Q: What does PBE0-D3(BJ)//ωB97X-D3(BJ) give for the gas-phase dissociative electron attachment e⁻ + n-C3F7I → CF2ICF2 + CF3⁻ (parent molecule: heptafluoro-1-iodopropane) (remark: not checked against measurements)?
A: The thermochemical threshold energy at 0 K is 2.06 eV.

Task: estimate the B2GP-PLYP-D3(BJ)//ωB97X-D3(BJ) result for the gas-phase ion-pair formation e⁻ + PCl2(NEt2) → PCl2⁻ + NEt2⁺ (rearranged) + e⁻ (remark: not checked against measurements).
Answer: thermochemical threshold energy at 0 K 6.63 eV